DFT results

At the BEEF-vdW level, ordered HfS$_{0.5}$Se$_{0.5}$Te (Pmm2, #25) (at 0.5 GPa) shows a theoretical band gap of 0.00 eV.
At the N12 level, IrTa$_9$ (C2/m, #12) (+2% uniaxial strain along [010]) shows a density of states within about 0.2 eV of the Fermi level of 0.914 states/eV per atom.
According to v2-sregTM, NiAg4Al5 (P3m1) (-3% biaxial strain in the (0001) plane) has a density of states within about 0.2 eV of the Fermi level of 0.363 states/eV per atom.
At the DFT (r2SCAN) level, Ga$_5$Ti$_3$ (Pmmm, #47) shows a volume of 15.5 Å³ per atom.
At the DFT (PBEsol) level, TiAg$_2$Rb$_2$Se$_4$ (C222, #21) shows an energy of formation of -0.91 eV per atom.
At the SOGGA level, Ni$_3$PdRu$_2$GeSi$_2$ (Ama2, #40) (remark: doubtful: it includes the strain energy of another functional's geometry) shows an energy of formation of -0.54 eV per atom.
According to DFT (PBEsol), Ir$_3$Ag$_2$Co$_2$ (Cm, #8) (+1.6% biaxial strain in the (001) plane) has a volume of 14.0 Å³ per atom.
According to PET-OMat-S (machine-learned potential), V$_4$NO (I4$_1$md, #109) has an elastic constant C44 of 107.1 GPa, a Poisson's ratio (Hill average) of 0.152, a longitudinal speed of sound in a polycrystal of 6.975 km/s, a transverse speed of sound in a polycrystal of 4.467 km/s and an elastic Debye temperature of 636.3 K.